DFT results

formula & system & theory & remark & BE(Mo 3d5/2) relative to the Fermi edge with single-line experimental calibration [eV] & molybdenum 3d5/2 core-electron binding energy shift (ΔCEBE) from the same level in the substrate [eV] \\
\hline
0.5 ML O(3-fold hollow)/Mo(110)-(2×1) & surface Mo atom (bonded to O and 10 Mo, and to C of the adsorbate; 1.1 Å below the adsorbate-free surface's top heavy atom; one of 2 alike) beside intact adsorbed hexafluorobutadiene, θ = 0.89 nm⁻² & RPBE ΔSCF on r2SCAN+rVV10 geometries & its lab check passed, but had no case like this; a bond of the surface opens & 227.93 & 0.03 \\